Calculated properties

A Ga atom (bonded to 4 O at 1.79 to 1.88 Å) in InGaZnO₄ with an amorphous structure (defect-free quenched configuration #1) was studied in r2SCAN with semicore states (remark: such values missed their lab check; a learned potential made the glass; the sign means little, as η is near 1), where its ⁷¹Ga quadrupole coupling constant (C_Q) equals -23.1 MHz.